At the LAK on r2SCAN geometries level, an In atom (bonded to 6 O; 3.39 Å from the defect) at an O vacancy holding one H (charge +1; as H on metal; the missing O was bonded to 1 In and 2 Ga; nearest metals Ga at 1.7 Å, In at 2.0 Å, Ga at 2.6 Å, Ga at 3.3 Å and In at 3.4 Å) in amorphous InGaO_x (In/Ga = 1/2) (remark: such values missed their lab check, which had only other elements; a learned potential made the glass) shows a ¹¹⁵In nuclear quadrupole coupling constant (C_Q) of 229 MHz.
At the rev-vdW-DF2 level, the band of the bend of CH bonded to two C (the lower in wavenumber of 2 such; 2 modes per cell) at the reacting site after the step Si-H* + Ir(acac)3 → Si-Ir(acac)2* + Hacac on Si(100)-(2×1):H with one H bonded to each Si of every dimer (computational cell 1.2 nm² in area) (remark: the product may have lower forms) shows an intensity-weighted ⟨ν̃_harm⟩ of 768 cm^-1.
At the DFT (r2SCAN) level, carbon trapped by the titanium vacancy in TiN (Fm-3m) (1-fold N-coordinated C, matrix N moved away from the lattice positions) shows a C vibrational energy ħω (lowest of three modes, frozen host lattice) of 79 meV, a C LVM energy (middle of 3 modes, fixed host) of 79 meV and a ħω_max of the three C modes (fixed host) of 151 meV.
At the detailed balance with unit sticking on RPBE//rev-vdW-DF2 level, AlHCl2 adsorbed on Al/Cu-terminated θ-CuAl2(101) (remark: the same calculation in rev-vdW-DF2 missed its lab check on binding energies) shows a log10 of the desorption rate constant in s⁻¹ at 200 °C of 9.5, a log10 of the desorption rate constant in s⁻¹ at 300 °C of 10.7 and a log10 of the desorption rate constant in s⁻¹ at 400 °C of 11.5.
At the PBEsol on r2SCAN geometries level, La migration by the vacancy mechanism in TiB2 (P6/mmm) (on Ti's site, paired with a vacancy of Ti) (remark: not checked against measurements; may not be converged with the cell's size) shows a vacancy–solute binding energy, positive for attraction of 0.36 eV.
At the r2SCAN+rVV10//rev-vdW-DF2 level, the reaction SiH2Cl2* → SiHCl2* + H* on Ni-terminated δ-Ni2Si(100) (axes b < a < c) precovered with 5.7 CO per nm² (1.05 nm² cell) (remark: not checked against measurements; the layer rearranges into a higher form than its reference, and a lower one may exist; an adsorbed state may be short-lived) shows a reaction energy for separately adsorbed reactants and products of -0.04 eV.
At the rev-vdW-DF2 level, the reaction AlH3(N(CH3)3)* → AlH2(N(CH3)3)* + H* on Ru(0001) precovered with 1.3 hfac per nm² (1.59 nm² cell, hfac: hexafluoroacetylacetonate) shows an aluminum-hydrogen distance in the activated complex (bond being broken) of 2.46 Å, a ν<sub>imag</sub> of the transition state (magnitude, slab frozen) of 380 cm^-1, a q<sub>ads</sub>(TS), net Bader charge of 1.03 e and a ZPE correction to the forward barrier of -0.06 eV.
According to r2SCAN+rVV10, the reaction 1/2 Br2(g) → Br(surface) on (111) surface of CoSi<sub>2</sub>, terminated by a Si-Co-Si trilayer and initially bare, after adsorbing 8.2 Br per square nanometre (periodic surface cell, 1.10 nm² in area) (remark: not checked against measurements) has an average ΔE of reaction over the coverage range from zero to the present coverage of -1.96 eV and a mean reaction energy between 3.6 nm⁻² and this coverage of -2.01 eV.
At the HSE06-D3(BJ)//r2SCAN+rVV10 with a ωB97M-V cluster correction level, the reaction O-WCl4* + H2O2 → O-WCl3(OOH)* + HCl (co-reactant's ligand exchange; following O-H* + WCl5 → O-WCl4* + HCl; the grafted W is bonded to one O and one OH of the surface) on hydroxylated (101) surface of α-cristobalite SiO<sub>2</sub>, 4.9 OH nm⁻², all single silanols (slab model with a 1.63 nm² lateral cell) (remark: r2SCAN+rVV10 missed its lab check on barriers; a lower path may exist; the saddle may be that of another motion) shows an E<sub>a</sub> (relative to the adsorbed state) of 1.24 eV, a ΔE<sub>TS</sub> with reactants at infinite separation as reference of 0.07 eV, a reverse reaction barrier measured from an intermediate of 0.33 eV and an effective energy barrier including the desorption step (largest climb from any state to any later state) of 1.24 eV.
At the DFT (r2SCAN) level, P-4m2 Si<sub>3</sub>Ge with 1.9×10²⁰ N atoms/cm³ occupying 0.521% of the Si positions (ordered alloy, periodic neutral dopants, site beside 4 Si, r2SCAN lattice of the undoped material, site symmetry m, SOC not included) (remark: not checked against measurements) shows a calculated change in E<sub>g</sub> with doping (host-like valence edge to host-like conduction edge) of 0.009 eV.
According to hybrid DFT (HSE06), Ta on Ga's site in zinc-blende GaAs (F-43m) (charge +1, spin 1/2, about D2d symmetry, nucleus: As with 4 Ga at 2.45 to 2.46 Å, 4.7 Å from the atom with the most spin, mean of 8 alike) (remark: the isotropic part lacks core polarization; in a test radical the isotropic part was over 25% off the all-electron value) has a Fermi contact hyperfine constant of ⁷⁵As of 1.83 MHz and a ⁷⁵As dipolar hyperfine coupling A<sub>dip</sub> (A∥ = A<sub>iso</sub> + 2A_dip) of 0.56 MHz.
At the HSE06 on r2SCAN+rVV10 geometries level, an isolated slab with 6 metal-atom layers built from bulk ferroelectric Pca21 ZrO<sub>2</sub> in the (001) orientation (bulk polarization along c, both surfaces with 1 H<sub>2</sub>O adsorbed apiece per 27 Å² cell, surface polarity assigned as cleaved) (remark: not checked against measurements; the film left that phase as it relaxed, and what it became depends on the search; sensitive to the arrangement of H; the k-mesh can miss a band edge) shows an electron affinity E<sub>vac</sub> − E<sub>C</sub> on the side with positive bound polarization charge of 1.97 eV.
At the LAK on r2SCAN geometries level, an O atom (bonded to 2 In and 2 Zn; 2.62 Å from the defect) at an O vacancy with one H 3.0 Å away (charge -1; as H on metal; the missing O was bonded to 1 In and 3 Zn; the metals nearest to the vacant site are Zn at 1.4 Å, Zn at 1.5 Å, In at 2.1 Å, Zn at 2.5 Å and Zn at 3.2 Å) in amorphous In-Zn oxide (In:Zn = 1:3) (remark: such values missed their lab check; a learned potential made the glass; it may ionize in a larger cell; metals trap two of the electrons, and in HSE06 such forms are almost never as stable as charge +1) shows a C_Q(¹⁷O) of 3.57 MHz.
At the ωB97M-V//ωB97X-D3(BJ) level, gaseous SeMe(OSiMe3) (name: methyl(trimethylsiloxo)selenium) shows an energy change on structural relaxation of the cation after vertical ionization of -0.52 eV.
According to HSE06 on r2SCAN+rVV10 geometries, tetragonal ZrO<sub>2</sub>:Ti (P42/nmc, Ti at 12.5% of cations) (lattice-matched to the polar phase's (001) plane under 0% biaxial strain, own minimum-energy orientation, cation disorder from a single Zr<sub>28</sub>Ti<sub>4</sub>O<sub>64</sub> SQS) (remark: not checked against measurements) has a calculated energy band gap (counting any defect levels) of 4.89 eV.
At the HSE06 on r2SCAN geometries level, N-site Se at a c-type TSD in GaN (P6<sub>3</sub>mc) (pure screw, b = [0001] along its own line, minimum-energy core found, single defect in a cell 10.4 Å long along the line) (remark: not checked against measurements) shows a thermodynamically stable defect charge state at the core, midgap Fermi level of 1 e, a thermodynamically stable defect charge state in bulk, midgap Fermi level of 1 e and a (+1/-1) transition level above the bulk valence band maximum for the defect at the dislocation core of 2.53 eV.
At the hybrid DFT (HSE06) level, Be on C's site next to Mg on C's site in C (Fd-3m) (in its lowest form at each charge) shows a formation energy change ΔE<sub>form</sub> of the defect in charge state 0 for a -1.5% hydrostatic change in cell volume of 459 meV, a formation energy change ΔE<sub>form</sub> of the defect in charge state 0 for a +1.5% hydrostatic change in cell volume of -456 meV, a formation energy relative to the unstrained crystal at -2% biaxial strain in the (001) plane, most stable orientation, defect charge 0 of 1031 meV, a formation energy relative to the unstrained crystal at +2% biaxial strain in the (001) plane, most stable orientation, defect charge 0 of -1114 meV, a change in defect formation energy at -1% strain under uniaxial stress along [110] for charge state 0, most favorable orientation of 223 meV and a change in defect formation energy at +1% strain under uniaxial stress along [110] for charge state 0, most favorable orientation of -311 meV.
At the harmonic transition-state theory on RPBE//rev-vdW-DF2 level, the reaction Ir(acac)(CO)2* → Ir(CH3C(O)CC(CH3)O)(CO)2* + H* on Ir(211) precovered with 1.6 acac per nm² (1.82 nm² cell, acac: acetylacetonate) (remark: the layer has a lower arrangement that the search missed; the layer rearranges into a higher form than its reference, and a lower one may exist; the search may have missed a lower arrangement of the layer; may be too fast, as any rise to the separated fragments isn't counted) shows a log10(s<sub>r</sub>) at 300 °C, with s<sub>r</sub> the reactive sticking coefficient without blocking by the layer of -1.4.
According to r2SCAN+rVV10, a shorted FeCAP made of (001)-oriented Pca21 ZrO<sub>2</sub> and (100)-oriented, oxygen-terminated IrO<sub>2</sub> electrodes (8 cation planes thick, rutile IrO2 strained to fit the film, single domain, polarization counted from cubic fluorite, polarized from bottom to top, with one O moved from the film's outermost layer into the electrode at the bottom interface, one per 80 Å², neutral cell) (remark: not checked against measurements; an electrode reconstructed; the film didn't stay uniform, so its phase and any polarization are only the starting ones) has a post-relaxation distance from the vacant lattice site to the closest Zr of 2.07 Å, a post-relaxation distance from the vacant lattice site to the closest O of 2.04 Å, a post-relaxation distance from the vacant lattice site to the closest Ir of 1.45 Å, a distance from the moved O to the nearest O (after relaxation) of 1.36 Å and a relaxed distance from the displaced O to its nearest Ir neighbor of 1.84 Å.
At the DFT (r2SCAN) level, an O atom (bonded to 1 In and 2 Zn; 2.81 Å from the defect) at an O vacancy holding two H (charge +2; as one H on metal and a hydroxyl; the missing O was bonded to 2 In and 1 Zn; nearest metals In at 1.8 Å, Zn at 2.5 Å, Zn at 2.7 Å, In at 2.8 Å and Zn at 3.2 Å) in amorphous indium gallium zinc oxide with an atomic ratio of In:Ga:Zn = 2:1:2 (remark: such values missed their lab check; a learned potential made the glass; the structure isn't a minimum in HSE06; includes a lasting rearrangement of the glass) shows a C_Q(¹⁷O) of 5.41 MHz and a quadrupolar asymmetry parameter η<sub>Q</sub> of 0.25.
According to HISS + one-dimensional multiphonon theory with HSE06 coupling, a hydrogen–germanium defect pair (H<sub>i</sub>–Ge<sub>Si</sub>) in 4H-SiC (at the k site of Si, total magnetic moment 1 μ_B for q = 0 and 0 μ_B for q = -1) (remark: one charge is never the lowest (negative U); the pair isn't bound at some charges; such values missed their lab check badly, and real capture can be far faster) has a σ<sub>n</sub> (direct multiphonon, 300 K, q = 0) of 2.5e-19 cm².
At the LAK on r2SCAN geometries level, an O atom (bonded to 2 In and 1 Ga at 1.91 to 2.12 Å) (the lower in coupling of 2 such) in amorphous InGaO_x (In/Ga = 1/1) (pristine structure from quench run 8) (remark: such values missed their lab check; a learned potential made the glass) shows a C_Q(¹⁷O) of 3.41 MHz.
According to harmonic transition-state theory on optB88-vdW//rev-vdW-DF2, the reaction Zr(cyclo[CCHCHCHCH])(Cp)* → Zr(Cp)* + cyclo[CCHCHCHCH]* on Si-terminated ZrSi2(021) (axes c < a < b) (remark: the same calculation in rev-vdW-DF2 missed its lab check on barriers) has a decadic logarithm of the forward rate coefficient in s⁻¹ at 200 °C of -5.8, a decadic logarithm of the forward rate coefficient in s⁻¹ at 300 °C of -2.5, a decadic logarithm of the forward rate coefficient in s⁻¹ at 400 °C of -0.1 and a log10 k<sub>b</sub> (s⁻¹ per site, unit coverages) at 300 °C of 1.7.
At the LAK on r2SCAN geometries level, a Zn atom (neighbours O at 1.90, 1.94, 2.03 and 2.18 Å; nearest metal In at 2.77 Å; 2.93 Å from the defect) at interstitial H (charge +1; as a hydroxyl; nearest metals Zn at 2.5 Å, Zn at 2.5 Å, Zn at 2.5 Å, In at 2.7 Å and In at 2.8 Å) in amorphous InZnO_x (In/Zn = 1/1) (remark: such values missed their lab check; a learned potential made the glass; includes a lasting rearrangement of the glass) shows a QCC C_Q for Zn-67 of 32.9 MHz and a quadrupolar asymmetry parameter η<sub>Q</sub> of 0.68.
At the HSE06 ΔSCF on r2SCAN+rVV10 geometries level, an O atom (in C3H7O; bonded to C, and to Hf of the surface) of the adsorbed product of the step Ti(OiPr)4 → Ti(OiPr)3* + OiPr* on clean m-HfO<sub>2</sub>(-111) (adsorbed at an areal density of 0.76/nm²) (remark: not checked against measurements; the product may have lower forms) shows an oxygen 1s core-level binding-energy shift relative to O bonded to C and Ti in gaseous Ti(OiPr)4 of -1.03 eV.
According to DFT (r2SCAN), Mg at the Σ3(110) twist GB in bcc Mo (sitting substitutionally on Mo positions, solute excess counted as 4.75 solute atoms per nm²) (remark: the solute's site lies off the boundary plane) has a minimum Mg-Mo distance of 2.73 Å, a min. Mg-Mg interatomic distance, d<sub>min</sub> of 2.73 Å, a Bader charge q<sub>B</sub> of the Mg impurity of 1.54 e and a normal expansion relative to the clean grain boundary of 0.05 Å.
According to rev-vdW-DF2, C<sub>2</sub>H<sub>2</sub>* → CHC* + H* on the Al-terminated Ni<sub>2</sub>Al<sub>3</sub>(10-11) surface (remark: this method missed its lab check) has a reaction barrier measured from the adsorbed reactant of 1.60 eV and a transition-state energy referenced to the vapour-phase reactant of -1.31 eV.
At the one-shot HSE06 on r2SCAN+rVV10 orbitals and geometries level, a free-standing (111) film of 6 cation layers cut from monoclinic (P21/c) ZrO2 (bare, doped with 1 La for Zr and 1 interstitial H per 49 Å² cell, dopants in the outermost cation layer) (remark: not checked against measurements) shows an E<sub>sol</sub> vs. La<sub>2</sub>O<sub>3</sub> (hexagonal, consumed), H<sub>2</sub>O (consumed) and ZrO<sub>2</sub> (monoclinic, released) of -1.804 eV per La.
At the rev-vdW-DF2 level, an ordered monolayer of the amine C12H27N (R-NH2 → RNH2*, R = dodecyl) on bare Ta(110) substrate (remark: this kind of calculation missed its lab check) shows a most favourable monolayer density in terms of energy per molecule (of 3.72, 4.35 and 5.21) of 3.72 molecules/nm².
At the rev-vdW-DF2//r2SCAN+rVV10 level, the reaction O-H* + YCp3 → O-Y(C5H5)2* + CpH (first ligand exchange) on hydroxylated α-Al<sub>2</sub>O<sub>3</sub>(0001), with 15.3 bridging OH per nm² (simulation box cross-sectional area: 1.37 nm2) (remark: r2SCAN+rVV10 missed its lab check on barriers) shows a forward barrier from the adsorbed state of 0.98 eV, a saddle-point energy relative to the reactant asymptote of 0.14 eV, a reverse energy barrier from the product state before desorption of 1.15 eV and an overall E<sub>a</sub> (max. rise from any state to a later state, incl. desorption) of 0.98 eV.
At the ωB97M-V/SMD//B3LYP-D4 level, the aqueous cleavage of the Zr-O bond of ZrF3-OZr(OH)3 (a cluster model of ZrO2) by H2O2 (keeping its O-O bond) (3 further explicit waters, etchant at 1 mol/L, a path on which the metal first binds the new group) (remark: this method missed its lab check; the metal has fewer neighbors than in many solids, so may react far more easily than its film; the metal may hold too few waters; ωB97M-V's barriers on metals are below measured ones; forms with a further bridge, which can be much lower, were left out) shows a gas-phase electronic energy component of the Gibbs free energy of activation at 25 °C of 64.4 kJ/mol, a ΔΔG‡_solv (continuum model, 25 °C) of -14.6 kJ/mol, a ZPE correction to the activation free energy at 25 °C of 2.4 kJ/mol, a thermal enthalpy part of the Gibbs energy barrier at 25 °C of -4.6 kJ/mol and an entropic barrier −TΔS‡ at 25 °C of 8.4 kJ/mol.
At the r2SCAN ΔSCF on HSE06 geometries level, an O atom (bonded to 2 Si at 1.56 to 1.71 Å with an angle of 134°; 1.8 Å from the defect's centre; 5.9 Å into the amorphous SiO2 from the other interface) at an O vacancy (charge +2; 5.8 Å into the amorphous SiO2 from the interface) in a stack of o-phase Hf<sub>0.5</sub>Zr<sub>0.5</sub>O<sub>2</sub>(100) on an amorphous SiO<sub>2</sub> layer (remark: atoms' shifts narrowly missed their lab check; one small model of the interface; the alloy is an ordered stand-in; includes this model's interface dipole) shows an O 1s core-level binding energy shift, referenced to the mean line inside orthorhombic Hf<sub>0.5</sub>Zr<sub>0.5</sub>O<sub>2</sub> without the defect of 4.61 eV.